Simulation summary

We ran DFT-PBEsol on Cs2ReF6 (cesium hexafluororhenate(IV)) (P-3m1) (+1.5% isotropic strain within the (0001) plane) and found that its volume is 18.9 Å³ per atom.
When ordered Ta0.6Nb0.4C (Immm) is calculated with r²SCAN+SOC (remark: doubtful: it includes the strain energy of another functional's geometry), the energy of formation is -0.72 eV per atom.
When Hf3Co6B3Si2Ge (Fmm2) (-0.75% isotropic strain within the (001) plane) is calculated with r²SCAN+rVV10+SOC, the density of states within about 0.4 eV of the Fermi level is 0.430 states/eV per atom, the energy relative to the unstrained cell is 1.694 meV/atom and the mean in-plane stress, positive in tension is -3.186 GPa.
When MgMnF6 (Fm-3m) (↑↓↑↓ spin order) is calculated with DFT-r2SCAN, the net moment is 0.00 μB per atom.
When C16H6F4N2O2 (P21/c) (under 4 GPa pressure) is calculated with optPBE-vdW, the mean electron mass is 3.91 electron masses.
We ran DFT-PBEsol on V11Mn (Immm) and found that its elastic Debye temperature is 358.4 K.
We ran sX-LDA on Sr2SH2 (P-3m1) and found that its theoretical band gap is 2.24 eV.
We ran DFT-r2SCAN on Al3P2As (Immm) and found that its energy of formation is -0.34 eV per atom.
We ran DFT-r2SCAN on Ta2Ni (I4/mmm) (same cell size and shape as Ta2Pt) and found that its density of states within about 0.2 eV of the Fermi level is 1.052 states/eV per atom, its mean Fermi velocity is 3.689 10⁵ m/s, its elastic constant C11 is 186.5 GPa, its elastic constant C12 is 158.8 GPa, its elastic constant C13 is 95.89 GPa and its elastic constant C33 is 213.6 GPa.
When Pb2Ge3 (R3m) (same cell size and shape as Sn2Ge3) is calculated with DFT-PBEsol, the density of states within about 0.2 eV of the Fermi level is 0.143 states/eV per atom.
When Hf3TiBi2As2 (P3m1) is calculated with DFT-HSE06, the theoretical band gap is 0.00 eV.
We ran MN15 on ZnIn2GeO6 (R3) (-2.4% uniaxial deformation along [0001]) and found that its theoretical band gap is 5.30 eV.
We ran MN15 on LaAlS3 (R-3c) (-3% uniaxial strain along [1-100]) (remark: doubtful: the cells may differ in a second way, such as a distortion that only some of them made, so their differences needn't come from the stated change) and found that its theoretical smallest direct gap is 4.082 eV.
When Sc2Ni9Ga (P4/mmm) (-1.2% isotropic strain within the (001) plane) is calculated with DFT-PBEsol, the density of states within about 0.4 eV of the Fermi level is 0.975 states/eV per atom, the spin polarisation near the Fermi level is -19.57 %, the largest spin moment on one atom is 0.284 μB, the energy relative to the unstrained cell is 2.308 meV/atom and the mean in-plane stress, positive in tension is -2.520 GPa.
When Fe3Al3Si (R-3m) is calculated with DFT-PBEsol, the volume is 12.4 Å³ per atom.
We ran DFT-PBEsol on Ga7N2P5 (I-4m2) (+2.25% uniaxial deformation along [001]) (remark: doubtful: the gap is so narrow that the bands may be inverted) and found that its hole mass (harmonic mean over directions) is 0.127 m_e.
We ran MACE-MPA-0 (machine-learned potential) on CdPb4S5 (I4/mmm) and found that its volume is 26.3 Å³ per atom.
When HgBr (mercury monobromide) (I4/mmm) (same cell size and shape as HgCl) is calculated with HLE17, the theoretical band gap is 2.13 eV.
We ran DFT-r2SCAN on RaCr2Bi2 (I4/mmm) (under 0.5 GPa pressure) and found that its change in volume is -1.207 %.
We ran RS-DDH on RbBrF6 (rubidium hexafluoridobromate(V)) (R-3m) (same cell size and shape as CsBrF6) and found that its theoretical smallest direct gap is 7.362 eV.
We ran MACE-MPA-0 (machine-learned potential) on BiNbO4 (P2/c) and found that its shear modulus (Hill average) is 48.06 GPa, its Young's modulus (Hill average) is 126.6 GPa, its Poisson's ratio (Hill average) is 0.317, its longitudinal speed of sound in a polycrystal is 4.915 km/s, its transverse speed of sound in a polycrystal is 2.543 km/s and its elastic Debye temperature is 354.9 K.
When Hf2Mn3Ru (R-3m) is calculated with PET-OMat-S (machine-learned potential), the volume is 14.9 Å³ per atom.
We ran DFT-PBEsol on Fe2PdPt6 (C2/m) and found that its density is 17.86 g/cm³, its mean distance to the nearest neighbour is 2.691 Å, its lattice constant a is 8.626 Å, its lattice constant b is 3.853 Å, its lattice constant c is 8.189 Å and its β of the conventional cell is 108.4 °.
We ran vdW-DF on Ag2CdS2 (P21/c) and found that its energy of formation is -0.33 eV per atom.